## InAuHf (space group #216)
PET-MAD-S 1.6 (machine-learned potential) results
K0: 118 GPa

## In₂Ag₃Au (space group #38)
MACE-MPA-0 (machine-learned potential) results
K0: 73 GPa

## W3Pt6Co2Cu (space group Cmmm)
DFT-PBEsol results
K0: 264 GPa

## Ru₅Nb (space group #65)
DFT-HSE06 results
K0: 311 GPa

## NiIrTa (space group #194)
DFT-PBEsol results
K0: 293 GPa

## TaAs₂ (tantalum diarsenide) (space group #181)
DFT-HSE06 results
K0: 162 GPa

## Al₅GaPAs₅ (space group #156)
GFN1-xTB (tight binding) results
K0: 66 GPa

## Cd3PBr2Cl (space group Pm)
DFT-PBEsol results
K0: 16 GPa